Calculated properties

Within optB86b-vdW, galena (lead(II) sulfide) in Fm-3m, No. 225 is found to have a longitudinal speed of sound in a polycrystal of 3.694 km/s, a transverse speed of sound in a polycrystal of 2.074 km/s and an elastic Debye temperature of 231.2 K. In the lab, it shows a longitudinal speed of sound of 3.75 km/s (298 K), a transverse speed of sound of 1900 m/s (300 K, ultrasonic pulse-echo) and a Debye temperature of 228 K.

Within PET-MAD-S 1.6 (machine-learned potential), zinc-blende CdSe in F-43m is found to have a longitudinal speed of sound in a polycrystal of 3.521 km/s, a transverse speed of sound in a polycrystal of 1.660 km/s and an elastic Debye temperature of 181.4 K. In the lab, CdSe (P63mc) shows a longitudinal speed of sound of 3.57 km/s (single crystal, low temperature, resonant Brillouin scattering) and a Debye temperature of 181 K. In the lab, CdSe (hexagonal, class 6mm, P63mc) shows a transverse speed of sound of 1540 m/s (piezoelectrically stiffened shear mode v4D).